DFT results

* BaBiAs [P2$_{1}$/m, #11]: r2SCAN+rVV10 per-atom electron population of the occupied As(4s) states 1.8, occupied As 4s band centre relative to E$_{F}$ -10.48 eV, per-atom electron population of the occupied As(4p) states 4.0, occupied As 4p band centre relative to E$_{F}$ -2.58 eV
* Lu2CI2 [R-3m]: r2SCAN+rVV10 shifted to the HSE06 gap real part of the refractive index at 589 nm with the electric field perpendicular to c 3.10, real part of the refractive index for E ∥ c at 589 nm 2.95
* LaPd4Ga2 [P42/mnm]: DFT (r2SCAN) Im ε$_{inter}$ at ħω = 0.5 eV 67, Im ε$_{inter}$ at ħω = 0.75 eV 49, Im ε$_{inter}$ at ħω = 1 eV 32, Im ε$_{inter}$ at ħω = 1.25 eV 32, Im ε$_{inter}$ at ħω = 1.5 eV 24, Im ε$_{inter}$ at ħω = 2 eV 21
* MoZnSn$_{4}$ [I4/mcm, #140], recoil-free γ-ray resonance absorption by tin-119: DFT (r2SCAN) Sn isomer shift relative to CaSnO$_{3}$ or SnO$_{2}$ 2.13 mm/s, Sn Mössbauer ΔE$_{Q}$ 1.65 mm/s, electric field gradient V$_{zz}$ at Sn -18.1 ×10²¹ V/m², Sn-site field-gradient asymmetry parameter 0.80